| formula | case | functional | remark | result |
|---|---|---|---|---|
| bare Si(100)-p(2×2) with asymmetric dimers | reaction ZrCp(NMe2)3 → Zr(C5H5)(NMe2)2* + NMe2* (dissociative adsorption), periodic cell with a 1.18 nm² cross section | r2SCAN+rVV10 | crowded by its periodic images | change in the cell's outward dipole (at the transition state, from the surface before the step) 1.06 e Å; Hirshfeld charge of the reacting Zr atom (at the transition state) 0.88 e; Hirshfeld charge of the reacting N atom (at the transition state) -0.17 e |
| dimerized Ge(100)-(2×1) with one terminal Ge-H bond per dimer atom | etch step (*Ge)2(*GeH)GeCl + HCl(g) → (*Ge)2GeCl2 + *GeH2 (HCl breaking the Ge-Ge dimer bond), periodic slab with a lateral area of 1.28 nm² | r2SCAN+rVV10 | - | change in the cell's outward dipole (at the transition state, from the surface before the step) -0.36 e Å; Hirshfeld charge of the reacting Cl atom (at the transition state) -0.27 e; Hirshfeld charge of the reacting H atom (at the transition state) -0.04 e; change in the cell's outward dipole (with the products adsorbed, from the surface before the step) -0.09 e Å |
| monolayer MoS2, with one top S in 16 missing | reaction H2 → H* + H* (dissociative adsorption), periodic cell with a 1.40 nm² cross section | r2SCAN+rVV10 | a much lower form of the product may exist; a structure isn't fully relaxed | change in the cell's outward dipole (after the step, with any gaseous product gone, from the surface before the step) 0.25 e Å |
| SiO2(101) (α-cristobalite, 4.9 single silanols/nm²) | reaction O-Al(acac)2* + H2O + H2O → O-Al(OH)(acac)* + Hacac + H2O (co-reactant's ligand exchange; following O-H* + Al(acac)3 → O-Al(acac)2* + Hacac; the grafted Al is bonded to one O of the surface), periodic cell with a 1.63 nm² cross section | r2SCAN+rVV10 | - | change in the cell's outward dipole (after the step, with any gaseous product gone, from the surface before the step) -0.05 e Å |
| Si0.5Ge0.5(100)-(2×1), with one Cl on each dimer atom | etch step (*Si)GeCl3 + *Si-Cl → *Si-*Si + GeCl4(g), where the two that stay were already bonded before the step (GeCl4 leaving, with a neighbour's Cl; once the site has reacted with 2 HCl), at the Ge that starts bonded to Cl at 2.15, Cl at 2.15, Cl at 2.15 and Si at 2.43 Å, whose 2.43 Å bond breaks, 1.22 nm² cell | r2SCAN+rVV10 | includes the strain of a crowded layer; may include the relief of strain in an etched pit; one random arrangement of the alloy | change in the cell's outward dipole (after the step, with any gaseous product gone, from the surface before the step) 0.04 e Å |
| SiC (4H polytype, (000-1) surface, each top C singly H-terminated) | etch step (*Si)3CH + F2(g) → (*Si)2CHF + *SiF (F2 breaking the C-Si back bond), periodic slab with a lateral area of 0.98 nm² | r2SCAN+rVV10 | on the hexagonally stacked one of this polytype's two terraces | change in the cell's outward dipole (after the step, with any gaseous product gone, from the surface before the step) -0.40 e Å |
| fluorinated m-ZrO2(-111) at 18.0 F/nm² | etch step HF(g) → F (on 1 Zr) + H (on 1 O), with the surface's Zr-F and Zr-F formed, and O-Zr and Zr-F parted (HF splitting its H-F bond, starting over Zr and O), periodic slab with a lateral area of 1.33 nm² | r2SCAN+rVV10 | the saddle covers only a later part of the step; the surface is metastable, as it has a lower form | change in the cell's outward dipole (at the transition state, from the surface before the step) 0.13 e Å |
| clean (101) surface of TiO2 (anatase, I4_1/amd) | etch step F2(g) → F (on 1 O) + F (on 1 Ti) (F2 breaking its F-F bond), periodic slab with a lateral area of 1.16 nm² | r2SCAN+rVV10 | - | change in the cell's outward dipole (with the products adsorbed, from the surface before the step) -0.26 e Å |
| otherwise clean GaP(110) | reaction PH3(g) + CH3* → PH2* + CH4(g) (exchange with a surface group; the molecule's H atom bonds to the surface group's C atom, and the rest of the molecule stays on the surface) at a surface Ga atom, a neighbouring P bears H, 1.25 nm² cell | r2SCAN+rVV10 | - | change in the cell's outward dipole (at the transition state, from the surface before the step) 0.30 e Å; change in the cell's outward dipole (after the step, with any gaseous product gone, from the surface before the step) -0.09 e Å |
| (110) face of InAs with no preadsorbed species | etch step *In + *AsH2 + HBr(g) → *In-Br + AsH3(g) (HBr turning AsH2 into AsH3; once the site has reacted with 2 HBr), periodic slab with a lateral area of 1.57 nm² | r2SCAN+rVV10 | - | change in the cell's outward dipole (after the step, with any gaseous product gone, from the surface before the step) 0.00 e Å |
| bare bixbyite In2O3(111) | etch step *OH + *OH → *O + H2O(g) (H2O forming from OH and a neighbouring OH; once the site has reacted with 2 HF), 1.78 nm² cell | r2SCAN+rVV10 | - | change in the cell's outward dipole (at the transition state, from the surface before the step) -0.19 e Å; highest occupied level of the slab (after the step, with any gaseous product gone, relative to vacuum) -6.74 eV; lowest unoccupied level of the slab (after the step, with any gaseous product gone, relative to vacuum) -5.40 eV; change in the cell's outward dipole (after the step, with any gaseous product gone, from the surface before the step) -0.46 e Å |
| otherwise clean AlN(10-10) surface | reaction Zn(C2H5)2(g) + NH2* → NH(ZnC2H5)* + C2H6(g) (exchange with a surface group; the two bonds swap partners) at a surface Al atom, adsorbate on an adjacent N: H, cell area: 1.23 nm² | r2SCAN+rVV10 | - | change in the cell's outward dipole (after the step, with any gaseous product gone, from the surface before the step) -0.08 e Å |